DFT results

| Formula | Symmetry | System | Functional | Remark | Result |
|---|---|---|---|---|---|
| BeCd2SeTe2 | I-4m2 | (100) surface, 6.4 Å film | MS0 | - | CBM depth below vacuum 3.7 eV |
| AlB2-type MgB2 | P6/mmm | - | GGA-PBEsol | - | density of states within about 0.4 eV of the Fermi energy 0.231 states/eV per atom |
| HfNH | F-43m, #216 | (110) surface, thickness t = 8.7 Å | sX-LDA | - | calculated band-gap energy 2.0 eV |
| Na2PbI4 | Cmmm, #65 | Ga(Pb), substitution level 1/4 | GGA-PBEsol | - | total magnetic moment per cell 0.958 μ_B; highest spin moment of any atom 0.308 μ_B |
| CuInSn | R-3m, #166 | V(Cu)^×, relative to the pure elements, supercell of 24 atoms | r2SCAN+rVV10+SOC | doubtful: it includes the strain energy of another functional's geometry | formation energy 0.4 eV |
| CaZnAsH | Cmc2_1, #36 | - | PET-OMat-S (machine-learned potential) | - | V/N 18 Å3/atom |
| AuGaSe2 | Cc, #9 | V(Au)^×, relative to the pure elements, supercell of 32 atoms | PET-OMat-S+D3(BJ) (machine-learned potential) | - | formation energy 0.3 eV |
| LuCuCoP2 | I-4m2 | (100) surface, 3.8 Å film | MACE-MPA-0 (machine-learned potential) | - | surface energy σ 1.3 J m⁻² |